| crystal | system | theory | remark | minimum Zn–O bond length [angstrom] | d_max(Zn–O) [angstrom] | Zn–F bond length to the adsorbate [angstrom] |
|---|---|---|---|---|---|---|
| bare wurtzite ZnO(10-10) | surface Zn atom (bonded to 3 O, and to F of the adsorbate; level with the adsorbate-free surface's top heavy atom) beside reacted ClF3 (split into ClF2 (on O and Zn) and F (on Zn)), coverage 0.75 per nm² | r2SCAN+rVV10 | other products may be lower | 1.90 | 2.03 | 2.02 |